Computed values

Compound	Space group	System	Method	Remark	Result	measured
Si2BC2P	Cmc21	(010) surface	r²SCAN+rVV10	-	surface energy per unit area 2.45 J m-2	-
Al2ZnMgAs2Te2	Pmc21	-	DFT (r2SCAN)	-	crystallographic density D_x 4.29 g/cm³; energy relative to the most stable decomposition products 71 meV per atom; cohesion energy 3.23 eV per atom	-
Pd4LaAs2	P42/mnm	-	DFT (r2SCAN)	-	crystallographic density D_x 9.50 g/cm³; energy relative to the most stable decomposition products -9 meV per atom; cohesion energy 4.55 eV per atom; total density of states (TDOS) at E_F 0.60 per eV per atom	-
Re4Cr4Mo4Si23	C2	-	DFT (r2SCAN)	-	magnetic moment per atom 0.00 Bohr magnetons per atom	-
Ti4RbO3N2	R-3m	-	r²SCAN+rVV10	-	ΔH_f -2.40 eV per atom	-
IrCo3	P2/c	-	DFT (r2SCAN)	-	crystallographic density D_x 13.00 g/cm³; energy relative to the most stable decomposition products 42 meV per atom; cohesion energy 5.28 eV per atom; total density of states (TDOS) at E_F 0.80 per eV per atom	-
CuSc2Si2	P4/mbm	-	DFT (r2SCAN)	-	crystallographic density D_x 4.21 g/cm³; energy relative to the most stable decomposition products 74 meV per atom; cohesion energy 4.95 eV per atom; total density of states (TDOS) at E_F 0.52 per eV per atom	-
Zr5AuBa24O36	P1	-	r²SCAN0	-	mean atomic volume 18.5 Å3/atom	-
CdLa2As4	Pm	-	DFT (r2SCAN)	-	mean atomic volume 25.7 Å3/atom	-
Tl2O	Immm	-	DFT (r2SCAN)	-	ΔH_f -0.50 eV per atom	Tl2O (R-3m): formation enthalpy -178.7 kJ/mol (298 K)
Co4LuB4	P42/nmc	dilute limit of Cu doping	DFT (r2SCAN)	-	dissolution energy of copper 1.03 eV; Cu solution enthalpy at saturation 1.03 eV; misfit volume of Cu 1.6 Å3; ΔH_sol(saturation) − ΔH_sol(elemental reference) 0.00 eV	-
ZnHg2MgSe4	I-42m	-	r²SCAN+rVV10	-	magnetic moment per atom 0.00 Bohr magnetons per atom	-
Y3La4BaSb3Te5	P4/mmm	-	r²SCAN+rVV10	-	γ (most stable face and termination) 0.47 J m-2; work function ϕ of the energetically favoured termination of the easiest-to-form crystal face 1.35 eV	-
SiPoO4	I41/amd	-	hybrid DFT (HSE06)	-	theoretical lowest direct bandgap 5.80 eV; theoretical E_gap with SO coupling 4.08 eV	-
AgSc31Se32S16	C2/m	(10-1) surface	DFT (r2SCAN)	-	surface energy per unit area 0.49 J m-2	-
HgAg2GeTe4	Pmn21	-	r²SCAN+rVV10	-	magnetic moment per atom 0.00 Bohr magnetons per atom	-
Pt2Ge	I4/mmm	(101) face	DFT (r2SCAN)	-	surface energy per unit area 1.15 J m-2	-
Ca4BaO5	R-3m	-	DFT (r2SCAN)	-	shear modulus μ 67 GPa; Young's modulus 166 GPa	-
Cu3S2	R-3m	(0001) face	DFT (PBEsol)	-	vacuum work function 5.56 eV	-
Fe5Li3Na2O10	Pna21	-	r²SCAN+U+rVV10	-	ΔH_f -1.85 eV per atom	-
Nd2Te5	Cmcm	-	r²SCAN+rVV10	-	energy barrier for interlayer sliding 3.80 meV/Å²; interlayer slip barrier (harder-to-shear interface if there are two) 3.80 meV/Å²	-
TiZrC2	R-3m	-	DFT (r2SCAN)	-	magnetic moment per atom 0.00 Bohr magnetons per atom	-
Sc2ZrInP2S2	R-3m	-	DFT (r2SCAN)	-	bulk modulus B_0 75 GPa	-
Zr3Sc4O12	R3	-	hybrid DFT (HSE06)	-	magnetic moment per atom 0.00 Bohr magnetons per atom	-
Zn9C8H12Cl18	C2	(102) face	DFT (r2SCAN)	-	surface energy per unit area 0.20 J m-2	-
GaLiCs2As2	Pmma	-	HSE06+D3	-	theoretical lowest direct bandgap 0.59 eV; theoretical E_gap with SO coupling 0.30 eV; crystallographic density D_x 4.58 g/cm³; energy relative to the most stable decomposition products 133 meV per atom	-
spinel ZnIn2O4	Fd-3m	-	DFT (r2SCAN)	-	bulk modulus B_0 157 GPa	-
Co3Mn5B32	P2/m	-	DFT (r2SCAN)	the magnetic order is undecided	largest site-resolved magnetic moment 0.79 μ_B; magnetisation μ_0M 0.22 T; magnitude of the spin polarisation P at the Fermi energy 31 %; energy gain of the FM state over the most stable alternative spin configuration -3 meV per magnetic atom	-
Ag2CdSn3Se2S6	R-3m	(11-23) surface	r²SCAN+rVV10	-	surface energy per unit area 0.58 J m-2	-
Pd3Se	Cmcm	(112) face	BEEF-vdW, on RPBE's structures	-	BEEF-vdW-computed energy of adsorption for CH3 1.02 eV	-
Cu2SiS3	Cmc21	-	r²SCAN+rVV10	-	shear modulus μ 40 GPa; Young's modulus 104 GPa	-
CdMgS2	R-3m	-	r²SCAN+rVV10	-	bulk modulus B_0 84 GPa	-